crystal, space group, method, result
AuSnTi, "P63mc, hexagonal", r²SCAN, heat of formation -0.3 eV atom⁻¹
Pb2Rb2SeTe2, "C2/m, monoclinic", r2SCAN+rVV10 shifted to the HSE06 gap, RI at 589 nm (15° from the c axis) 2.77; index of refraction along b at a wavelength of 589 nm 3.56; index of refraction at 45° to the a-axis for a wavelength of 589 nm 3.72
Ti3Zr, "Cmcm, orthorhombic", r²SCAN, unscreened Drude plasma energy 3.54 eV; minimum unscreened ħω_p over polarizations 3.45 eV; lowest-energy plasmon 9.39 eV; solar absorptivity of the opaque material 38 %; T_lum (film thickness 10 nm) 16 %; width of the hyperbolic region 0.00 eV
BiK3S6Y2, "C2/m, monoclinic", r2SCAN+rVV10 shifted to the HSE06 gap, "RI (λ = 589 nm, ⊥ ab plane) 2.32; index of refraction along b at a wavelength of 589 nm 2.50; real part of the refractive index for E ∥ a at 589 nm 2.50"